Calculated properties

We ran DFT (LDA) on aluminum-doped ZrO2, antipolar orthorhombic phase (Pbca), 6.25% of cation sites doped, 1.56% of oxygen sites vacant as compensation (on a (001) polar-phase template at 0% epitaxial strain, in its own energetically favored orientation, one Zr30Al2O63 quasirandom configuration) (remark: not checked against measurements) and found that its min(apc, bpc, cpc) is 4.978 Å, its intermediate pseudo-cubic cell parameter is 5.000 Å and its longest pseudocubic axis is 5.190 Å.